Calculations on a neutral boron interstitial in InPd₂ (C2/m, no. 12) (36-atom cell, Pd-rich growth conditions) with r2SCAN+D3(BJ) (remark: doubtful: it includes the strain energy of another functional's geometry) yield a ΔEf of 0.9 eV. Calculations on neutral gallium on the aluminum site (site 6 of 7) in Al₇As₄GaSb₄ (R3m, no. 160) (48-atom supercell, referenced to the pure elements) with r2SCAN+D3(BJ)-ATM (remark: doubtful: it includes the strain energy of another functional's geometry) yield a ΔEf of 0.1 eV. With vdW-DF3-opt1, we obtain for neutral interstitial antimony in Sb₄Sn₃ (P4̄3m, no. 215) (28-atom cell, Sb-rich growth conditions) (remark: doubtful: it includes the strain energy of another functional's geometry) a ΔEf of 1.0 eV. Calculations on neutral molybdenum on the tellurium site (site 1 of 3) in Mo₂STe₃ (P6̄m2, no. 187) (48-atom supercell, referenced to the pure elements) with LDA (remark: doubtful: it includes the strain energy of another functional's geometry) yield a ΔEf of 4.2 eV. Calculations on neutral indium on the gallium site in GaIn₃P₄ (Pmm2, no. 25) (32-atom supercell, referenced to the pure elements) with PBEsol yield a ΔEf of 0.3 eV. Calculations on a neutral gallium vacancy in BiCsGaH (P3m1, no. 156) (36-atom supercell, referenced to the pure elements) with PBEsol (remark: doubtful) yield a ΔEf of 1.3 eV. With PBEsol, we obtain for a neutral zinc vacancy (next to 4 Te) in CdS₂Te₂Zn₃ (P3m1, no. 156) (32-atom supercell, referenced to the pure elements) (remark: doubtful) a ΔEf of 1.7 eV. With AM05, we obtain for a neutral nickel vacancy (3-fold site) in Ge₄NbNi₃Ti₄ (Pm, no. 6) (24-atom supercell, referenced to the pure elements) (remark: doubtful: it includes the strain energy of another functional's geometry) a ΔEf of 2.1 eV. With LDA, we obtain for a neutral Nb vacancy (site 6 of 6) in Nb8As3P5 (Amm2) (32-atom cell, from the pure elements) (remark: doubtful: it includes the strain energy of another functional's geometry) a ΔEf of 4.4 eV. Calculations on a neutral aluminum vacancy in AlCa₂LaN (P4/mmm, no. 123) (30-atom supercell, referenced to the pure elements) with PET-OMat-S (machine-learned potential) yield a ΔEf of 0.8 eV. With PBEsol, we obtain for a neutral strontium vacancy (site 1 of 3) in Sr₅Tl₃ (Fmmm, no. 69) (32-atom cell, Tl-rich growth conditions) a ΔEf of 0.8 eV. Calculations on a neutral gallium vacancy in Ga₃Y (Pm3̄m, no. 221) (32-atom cell, Y-rich growth conditions) with LDA (remark: doubtful: it includes the strain energy of another functional's geometry) yield a ΔEf of 0.6 eV. Calculations on a neutral tin vacancy (next to 4 Ge) in Ge₂SiSn (Amm2, no. 38) (32-atom supercell, referenced to the pure elements) with LDA (remark: doubtful: it includes the strain energy of another functional's geometry) yield a ΔEf of 2.6 eV. With BEEF-vdW, we obtain for a neutral As vacancy in In4P3As (P-4m2) (32-atom cell, from the pure elements) (remark: doubtful: it includes the strain energy of another functional's geometry) a ΔEf of 2.0 eV. Calculations on neutral palladium on the yttrium site (18-fold site) in AuBPd₃Y (P3̄1m, no. 162) (36-atom supercell, referenced to the pure elements) with r2SCAN yield a ΔEf of 2.4 eV. With r2SCAN, we obtain for a neutral zirconium vacancy (site 2 of 2) in Hf₃N₅Zr₂ (Cm, no. 8) (30-atom supercell, referenced to the pure elements) (remark: doubtful: it includes the strain energy of another functional's geometry) a ΔEf of 3.1 eV. With rev-vdW-DF2, we obtain for a neutral sulfur vacancy (site 6 of 7) in Mo₂Nb₂S₇Se (Pm, no. 6) (24-atom supercell, referenced to the pure elements) (remark: doubtful: it includes the strain energy of another functional's geometry) a ΔEf of 3.3 eV. Calculations on a neutral aluminum vacancy (next to 4 Al and 12 Fe) in Al₃Fe₈Sc (P3m1, no. 156) (36-atom supercell, referenced to the pure elements) with PBEsol yield a ΔEf of 3.1 eV. With HSE06, we obtain for a neutral molybdenum vacancy (site 2 of 3) in AgMo₇ (P4/mmm, no. 123) (32-atom cell, Mo-rich growth conditions) (remark: doubtful: it includes the strain energy of another functional's geometry) a ΔEf of 3.5 eV. Calculations on a neutral oxygen interstitial in CuHfInPt (F4̄3m, no. 216) (32-atom supercell, referenced to the pure elements) with BEEF-vdW (remark: doubtful: it includes the strain energy of another functional's geometry) yield a ΔEf of -1.0 eV. Calculations on a neutral copper interstitial in InLaPo₂ (Amm2, no. 38) (24-atom supercell, referenced to the pure elements) with PET-MAD-S 1.6 (machine-learned potential) yield a ΔEf of 0.8 eV. With PBEsol, we obtain for a neutral strontium vacancy (site 2 of 2) in InLaSr₂Te₄ (P2/m, no. 10) (32-atom supercell, referenced to the pure elements) a ΔEf of 3.7 eV. Calculations on a neutral oxygen vacancy (site 2 of 3) in K₂NbO₆Ta (Imm2, no. 44) (30-atom supercell, referenced to the pure elements) with PBEsol yield a ΔEf of 5.7 eV. Calculations on a neutral rhodium vacancy in Al₃RhRu₂ (P3̄m1, no. 164) (36-atom supercell, referenced to the pure elements) with HSE06 (remark: doubtful: it includes the strain energy of another functional's geometry) yield a ΔEf of 3.3 eV. With HSE06, we obtain for a neutral oxygen vacancy in alpha-Mn₂O₃ (Ia3̄, no. 206) (40-atom cell, O-rich growth conditions) (remark: doubtful: it includes the strain energy of another functional's geometry) a ΔEf of 2.2 eV. With r2SCAN, we obtain for a neutral Pd-on-Se antisite in PdBiSe (P213) (24-atom cell, from the pure elements) a ΔEf of 1.4 eV. With BEEF-vdW, we obtain for neutral interstitial molybdenum in AlMoO₈Sr₄ (Cmmm, no. 65) (28-atom supercell, referenced to the pure elements) (remark: doubtful: it includes the strain energy of another functional's geometry) a ΔEf of 8.9 eV. With r2SCAN, we obtain for neutral magnesium on the scandium site in CMgSbSc₂ (P4/mmm, no. 123) (30-atom supercell, referenced to the pure elements) a ΔEf of 0.9 eV. With PBEsol, we obtain for a neutral Pd vacancy (site 3 of 3) in La2Pd4Ga3Al (P-4m2) (30-atom cell, from the pure elements) a ΔEf of 2.1 eV. With r2SCAN+rVV10, we obtain for a neutral Pd vacancy (site 5 of 5) in VPd14Ga (P4/mmm) (32-atom cell, from the pure elements) (remark: doubtful: it includes the strain energy of another functional's geometry) a ΔEf of 1.4 eV. With PET-OMat-S (machine-learned potential), we obtain for a neutral Ni vacancy (site 2 of 3) in Y2Ni4CuAs3 (P-4m2) (30-atom cell, from the pure elements) a ΔEf of 0.7 eV. Calculations on a neutral C interstitial in Ti2CGe MAX phase (P63/mmc) (32-atom cell, from the pure elements) with PBEsol (remark: doubtful) yield a ΔEf of 2.8 eV.